- amorphous HfO2 with 6.7 OH per nm², tetrakis(dimethylamido)hafnium adsorbed on a full inhibitor layer of 1-hexyne (bound by BuCCH + OH* → C6H9* + H2O; 5.0 per nm²), 1.19 nm² cell: HSE06-D3(BJ)//r2SCAN+rVV10 (remark: not checked against measurements; one patch of a glass that a learned potential made) molecular adsorption energy (negative if bound) -0.78 eV
- amorphous MoO3 with 4.1 OH per nm² (a model of molybdenum's native oxide), H2O adsorbed on a full inhibitor layer of 3-hexyne (bound by hexyne + H* → C6H11*; 2.7 per nm²), 1.46 nm² cell: r2SCAN+rVV10 (remark: this method missed its lab check on layers' densities and losses; one patch of a glass that a learned potential made) molecular adsorption energy (negative if bound) -0.97 eV